Formula; Case; Method; Remark; ΔEf(added O), O2 reference at 0 K, uncorrected [eV]
a shorted capacitor of polar (Pca21) Hf0.5Zr0.5O2 (001) between W(110) electrodes; 8 cation planes thick, ordered alloy, bcc W strained to fit the film, abrupt single-domain model, polarization counted from cubic fluorite, polarized from bottom to top, with one added O atom in the bottom electrode, one per 79 Å², neutral cell; PBEsol with a finer k-mesh on r²SCAN+rVV10 geometries; "not checked against measurements; the added atom left the layer that it was put in"; -0.91